Computed values

| crystal | case | method | remark | transition-state energy relative to the gas-phase reactant [eV] |
|---|---|---|---|---|
| reaction Ir(C2H4)2(Cp)* → Ir(C2H4)2* + (Cp)* on Ir(111) precovered with 1.9 (Cp) per nm² | supercell area of 1.61 nm² | optB88-vdW//rev-vdW-DF2 | the same calculation in rev-vdW-DF2 missed its lab check on clean surfaces' barriers; the layer has a lower arrangement that the search missed; the path may rise further; any barrier to entering the layer is left out; only an estimate, as no saddle converged | -0.25 |